First-principles data

formula & symmetry & case & method & result \\
\hline
V2MoO8 & - & sheet, +1% uniaxial strain along a shortest lattice vector & MACE-MPA-0 (machine-learned potential) & ΔE vs. the undeformed cell 0.637 meV/atom; uniaxial stress (tension positive) 0.692 N/m \\
trigonal ordered Hf0.5Ti0.5SiC2 & P3m1 & -3% biaxial strain parallel to (0001) & DFT-PBE & ΔE vs. the undeformed cell 28.34 meV/atom; mean biaxial stress (tension positive) -12.29 GPa \\